{"formula": "Cs2Sr2PBi", "sg": "P4mm", "case": "+3% biaxial strain in the (100) plane", "xc": "WC", "calculated smallest valence-to-conduction band gap at the same k-point [eV]": 0.681}